Simulation summary

Calculations on Bi2Sb4Te5Se (space group P3m1, No. 156) with SevenNet-l3i5 (machine-learned potential) (remark: doubtful: it includes the strain energy of another functional's geometry) yield an energy of mixing from Bi6Te5Se and Sb6Te5Se in the P3m1 structure of 2.130 meV/atom.